| crystal | system | theory | remark | result |
|---|---|---|---|---|
| indium zinc oxide (amorphous, 1 In per 5 Zn) | Zn atom (bonded to 3 O; to 4 O without the defect; 2.76 Å from the defect) at an O vacancy holding one H (charge -1; as H on metal; the missing O was bonded to 4 Zn; nearest metals Zn at 1.8 Å, Zn at 1.9 Å, Zn at 2.2 Å, Zn at 2.8 Å and Zn at 3.4 Å) | r²SCAN | such values missed their lab check; a learned potential made the glass; it may ionize in a larger cell; metals trap two of the electrons, and in HSE06 such forms are almost never as stable as charge +1 | ⁶⁷Zn quadrupolar coupling constant C_Q 49.9 MHz; EFG tensor asymmetry 0.15 |
| amorphous In-Ga-Zn-O (In:Ga:Zn = 2:2:1) | Zn atom (bonded to 4 O at 1.90 to 2.01 Å), sample 2, generated by quenching, no defect introduced | r2SCAN with semicore states | such values missed their lab check; a learned potential made the glass | ⁶⁷Zn quadrupolar coupling constant C_Q 26.1 MHz |
| indium zinc oxide (amorphous, 1 In per 3 Zn) | Zn atom (neighbours O at 1.95, 2.00 and 2.05 Å; H at 1.69 Å; nearest metal Zn at 2.93 Å; 1.69 Å from the defect) at interstitial H (charge -1; as H on metal; nearest metals Zn at 1.7 Å, In at 1.9 Å, Zn at 2.6 Å, Zn at 2.8 Å and Zn at 3.2 Å) | LAK on r2SCAN geometries | such values missed their lab check; a learned potential made the glass; usually not the lowest form at this charge | ⁶⁷Zn quadrupolar coupling constant C_Q 16.4 MHz; EFG tensor asymmetry 0.87 |
| amorphous InGaZnO4 | Zn atom (bonded to 4 O; 2.28 Å from the defect) at interstitial H (charge -1; as a hydroxyl; nearest metals Zn at 2.3 Å, Ga at 2.3 Å, In at 2.6 Å, Ga at 2.7 Å and Ga at 3.2 Å) | HSE06 on r2SCAN geometries | such values missed their lab check; a learned potential made the glass; it may ionize in a larger cell; metals trap two of the electrons, and in HSE06 such forms are almost never as stable as charge +1; includes a lasting rearrangement of the glass | ⁶⁷Zn quadrupolar coupling constant C_Q -28.6 MHz |
| indium zinc oxide (amorphous, 1 In per 2 Zn) | Zn atom (bonded to 4 O; 3.96 Å from the defect) at interstitial H (charge +1; as a hydroxyl; nearest metals Zn at 2.4 Å, Zn at 2.6 Å, Zn at 2.6 Å, In at 2.7 Å and Zn at 2.8 Å) | HSE06 on r2SCAN geometries | such values missed their lab check; a learned potential made the glass; the sign means little, as η is near 1 | ⁶⁷Zn quadrupolar coupling constant C_Q 21.9 MHz |
| amorphous In-Ga-Zn-O (In:Ga:Zn = 1:1:2) | Zn atom (bonded to 4 O; 2.59 Å from the defect) at interstitial H (charge +1; as a hydroxyl; nearest metals Zn at 2.3 Å, In at 2.5 Å, Zn at 2.6 Å, In at 2.7 Å and Zn at 3.2 Å) | r²SCAN | such values missed their lab check; a learned potential made the glass; the sign means little, as η is near 1 | ⁶⁷Zn quadrupolar coupling constant C_Q 20.3 MHz; EFG tensor asymmetry 0.97 |
| amorphous In-Ga-Zn-O (In:Ga:Zn = 2:1:1) | Zn atom (bonded to 4 O at 1.92 to 2.13 Å), sample 6, generated by quenching, no defect introduced | r²SCAN | such values missed their lab check; a learned potential made the glass; the sign means little, as η is near 1 | ⁶⁷Zn quadrupolar coupling constant C_Q 26.7 MHz; EFG tensor asymmetry 0.98 |
| indium zinc oxide (amorphous, 1 In per 1 Zn) | Zn atom (bonded to 3 O and 1 H; to 5 O without the defect; 1.76 Å from the defect) at an O vacancy holding one H (charge +1; as H on metal; the missing O was bonded to 1 In and 3 Zn; nearest metals Zn at 1.9 Å, Zn at 2.0 Å, Zn at 2.1 Å, Zn at 2.7 Å and In at 3.0 Å) | LAK on r2SCAN geometries | such values missed their lab check; a learned potential made the glass; includes a lasting rearrangement of the glass | ⁶⁷Zn quadrupolar coupling constant C_Q 16.7 MHz |
| amorphous In-Ga-Zn oxide (In:Ga:Zn = 1:3:6) | Zn atom (bonded to 4 O; 3.13 Å from the defect) at an O vacancy holding one H (charge +1; as H on metal; the missing O was bonded to 2 Ga and 2 Zn; nearest metals Ga at 1.9 Å, Zn at 2.1 Å, Zn at 2.5 Å, Ga at 3.0 Å and Zn at 3.1 Å) | LAK on r2SCAN geometries | such values missed their lab check; a learned potential made the glass | ⁶⁷Zn quadrupolar coupling constant C_Q -25.5 MHz |
| amorphous In-Ga-Zn-O (In:Ga:Zn = 1:1:4) | Zn atom (bonded to 4 O at 1.94 to 2.02 Å), sample 3, generated by quenching, no defect introduced | HSE06 on r2SCAN geometries | such values missed their lab check; a learned potential made the glass | ⁶⁷Zn quadrupolar coupling constant C_Q 21.8 MHz |
| amorphous In-Ga-Zn oxide (In:Ga:Zn = 3:1:1) | Zn atom (bonded to 4 O; 3.24 Å from the defect) at an O vacancy holding one H (charge +1; as H on metal; the missing O was bonded to 1 In and 3 Zn; nearest metals In at 2.0 Å, Zn at 2.1 Å, Zn at 2.2 Å, Zn at 2.7 Å and Zn at 3.2 Å) | HSE06 on r2SCAN geometries | such values missed their lab check; a learned potential made the glass | ⁶⁷Zn quadrupolar coupling constant C_Q -18.0 MHz |
| gallium zinc oxide (amorphous, 1 Ga per 5 Zn) | Zn atom (bonded to 4 O at 1.90 to 2.01 Å) (the lower in coupling of 2 such), sample 2, generated by quenching, no defect introduced | LAK on r2SCAN geometries | such values missed their lab check; a learned potential made the glass | ⁶⁷Zn quadrupolar coupling constant C_Q -17.3 MHz |
| gallium zinc oxide (amorphous, 1 Ga per 2 Zn) | Zn atom (neighbours O at 2.00, 2.03 and 2.03 Å; H at 1.60 Å; nearest metal Zn at 2.79 Å; 1.6 Å from the defect) at interstitial H (charge -1; as H on metal; nearest metals Zn at 1.6 Å, Zn at 1.8 Å, Zn at 2.8 Å, Zn at 3.2 Å and Ga at 3.3 Å) | r²SCAN | such values missed their lab check; a learned potential made the glass; usually not the lowest form at this charge; includes a lasting rearrangement of the glass | ⁶⁷Zn quadrupolar coupling constant C_Q 25.6 MHz; EFG tensor asymmetry 0.67 |
| amorphous In-Ga-Zn-O (In:Ga:Zn = 5:1:6) | Zn atom (bonded to 4 O; 2.48 Å from the defect) at interstitial H (charge +1; as a hydroxyl; nearest metals Zn at 2.5 Å, In at 2.5 Å, Ga at 2.6 Å, Zn at 2.7 Å and Zn at 3.0 Å) | LAK on r2SCAN geometries | such values missed their lab check; a learned potential made the glass; includes a lasting rearrangement of the glass | ⁶⁷Zn quadrupolar coupling constant C_Q 24.7 MHz |